DFT results

Mg3Ag2Ga4Al2 (space group P-3m1), neutral Mg vacancy (13-fold site), 44-atom cell, from the pure elements by r²SCAN+rVV10 (remark: doubtful: it includes the strain energy of another functional's geometry) → formation energy 1.1 eV
Ga2Ni3Ba (space group P-1), Sr_Ba center, 1 in 4 by MS-PBEl → density of states within about 0.4 eV of the Fermi level 0.658 states/eV per atom
Sr2CuGaO3S (space group P4/nmm), (100) surface, 7.7 Å film by DFT-PBEsol → electron affinity 3.3 eV
Zr3MgN (space group Cmcm), Ti_Zr center (15-fold site), 1 in 18 by DFT (r2SCAN) → lattice constant a 3.312 Å, lattice constant b 12.22 Å, lattice constant c 9.138 Å, mean distance from the doped site to its 2 nearest neighbours 2.230 Å, change in volume per atom -1.011 %
CuCa4 (space group P-1), V_Ca⁰ center (7-fold site), 30-atom cell, Cu-rich by DFT-PBEsol (remark: doubtful: a label or description may not fit the structure that was computed) → formation energy 1.2 eV
diamond cubic silicon(311) surface, 16.4 Å film, hydrogen-capped by hybrid DFT (HSE06) → ionization potential 5.1 eV
Ce2InGe2 (space group P4/mbm) by DFT-PBEsol → transverse speed of sound in a polycrystal 2.410 km/s, elastic Debye temperature 278.8 K
Zn3Pd2Ti (space group P4mm), V_Ti⁰ center, 24-atom cell, from the pure elements by DFT-PBEsol → formation energy 1.7 eV
FeRuLaP2 (space group I-4m2), Hf_La center, 1 in 5 by DFT-PBEsol → substitution energy 1.7 eV
Ti5Ru2C3 (space group R-3m), neutral B interstitial, 40-atom cell, from the pure elements by DFT-PBEsol → formation energy -0.4 eV
W2S3Te (space group C2/m), ultrathin sheet, 4 layers by r²SCAN+D3(BJ) → hole mass (harmonic mean over directions) 0.682 m_e
MoTaSi(010) surface (space group Ima2), 12.0 Å film by BEEF-vdW → work function 4.2 eV
GaRh2V (space group I4/mmm) by DFT-PBEsol → density of states within about 0.2 eV of the Fermi level 0.829 states/eV per atom, mean Fermi velocity 2.446 10⁵ m/s, spin polarisation near the Fermi level 32.84 %, shear modulus (Hill average) 82.56 GPa, Young's modulus (Hill average) 222.1 GPa, elastic constant C11 301.7 GPa
Ni3Cu4Mo (space group Pmm2) by PET-OMat-S (machine-learned potential) → volume 12 Å³ per atom
La3GeN (space group C2/m) by DFT (r2SCAN) → lattice constant a 9.930 Å, lattice constant b 9.930 Å, lattice constant c 5.143 Å
CoIr3(100) surface (space group I4/mmm), 3.7 Å film by DFT-PBEsol → density of states within about 0.2 eV of the Fermi level 1.752 states/eV per atom, spin polarisation near the Fermi level -16.60 %, largest spin moment on one atom 1.498 μB